formula; space group; functional; result
YInF₆; P2₁/m; r2SCAN+rVV10; "electron DOS mass 0.59 m₀; m*e along the lightest axis 0.54 m₀; electron effective mass in the heaviest direction 0.69 m₀; splitting between the lowest and next conduction bands at the conduction band minimum 1.92 eV; hole density-of-states effective mass 8.10 m₀; hole effective mass in the lightest direction 2.16 m₀"
AlVO₄; R32; r2SCAN+rVV10; "electron DOS mass 39.01 m₀; m*e along the lightest axis 34.24 m₀; splitting between the lowest and next conduction bands at the conduction band minimum 0.00 eV; hole density-of-states effective mass 8.12 m₀; hole effective mass in the lightest direction 3.90 m₀; hole effective mass in the heaviest direction 7.76 m₀"
InSnF₃; P-1; DFT-r2SCAN; "electron DOS mass 1.33 m₀; m*e along the lightest axis 0.55 m₀; electron effective mass in the heaviest direction 2.94 m₀; splitting between the lowest and next conduction bands at the conduction band minimum 1.11 eV; hole density-of-states effective mass 1.81 m₀; hole effective mass in the lightest direction 0.75 m₀"
TlThSbO₆; P312; r2SCAN+rVV10; "electron DOS mass 0.50 m₀; m*e along the lightest axis 0.50 m₀; electron effective mass in the heaviest direction 0.54 m₀; splitting between the lowest and next conduction bands at the conduction band minimum 2.13 eV; hole density-of-states effective mass 7.58 m₀; hole effective mass in the lightest direction 2.74 m₀"
KIF₆; R-3; DFT-r2SCAN; "electron DOS mass 11.86 m₀; m*e along the lightest axis 3.98 m₀; electron effective mass in the heaviest direction 5.01 m₀; splitting between the lowest and next conduction bands at the conduction band minimum 0.22 eV; hole density-of-states effective mass 9.40 m₀; hole effective mass in the lightest direction 4.22 m₀"
Pb(IO3)2; P-3; r2SCAN+rVV10; "electron DOS mass 3.75 m₀; m*e along the lightest axis 0.66 m₀; electron effective mass in the heaviest direction 1.50 m₀; splitting between the lowest and next conduction bands at the conduction band minimum 0.70 eV; hole density-of-states effective mass 1.36 m₀; hole effective mass in the lightest direction 0.58 m₀"
LiBiCdCl6; P312; r2SCAN+rVV10; "electron DOS mass 0.88 m₀; m*e along the lightest axis 0.42 m₀; electron effective mass in the heaviest direction 0.66 m₀; splitting between the lowest and next conduction bands at the conduction band minimum 1.12 eV; hole density-of-states effective mass 6.64 m₀; hole effective mass in the lightest direction 1.16 m₀"
Na₂SnCl₆; R3; r2SCAN+rVV10; "electron DOS mass 1.06 m₀; m*e along the lightest axis 0.87 m₀; electron effective mass in the heaviest direction 1.38 m₀; splitting between the lowest and next conduction bands at the conduction band minimum 3.39 eV; hole density-of-states effective mass 22.60 m₀; hole effective mass in the lightest direction 13.61 m₀"
TlSbF₆; R-3; r2SCAN+rVV10; "electron DOS mass 2.14 m₀; m*e along the lightest axis 0.96 m₀; electron effective mass in the heaviest direction 1.27 m₀; splitting between the lowest and next conduction bands at the conduction band minimum 2.90 eV; hole density-of-states effective mass 14.29 m₀; hole effective mass in the lightest direction 3.91 m₀"
NaLiTiF6; P312; r2SCAN+rVV10; "electron DOS mass 38.99 m₀; m*e along the lightest axis 37.35 m₀; splitting between the lowest and next conduction bands at the conduction band minimum 0.13 eV; hole density-of-states effective mass 36.33 m₀; hole effective mass in the lightest direction 14.49 m₀; hole effective mass in the heaviest direction 48.77 m₀"
K₂CdI₂F₂; I4/mmm; DFT-r2SCAN; "electron DOS mass 0.46 m₀; m*e along the lightest axis 0.34 m₀; electron effective mass in the heaviest direction 0.56 m₀; splitting between the lowest and next conduction bands at the conduction band minimum 3.23 eV; hole density-of-states effective mass 4.70 m₀; hole effective mass in the lightest direction 1.72 m₀"
alpha-quartz-type GaAsO₄; -; r2SCAN+rVV10; "electron DOS mass 0.42 m₀; m*e along the lightest axis 0.39 m₀; electron effective mass in the heaviest direction 0.44 m₀; splitting between the lowest and next conduction bands at the conduction band minimum 1.94 eV; hole density-of-states effective mass 26.44 m₀; hole effective mass in the lightest direction 9.98 m₀"
BiCl₃; Cmcm; r2SCAN+rVV10; "electron DOS mass 0.67 m₀; m*e along the lightest axis 0.35 m₀; electron effective mass in the heaviest direction 1.76 m₀; splitting between the lowest and next conduction bands at the conduction band minimum 1.07 eV; hole density-of-states effective mass 8.06 m₀; hole effective mass in the lightest direction 1.36 m₀"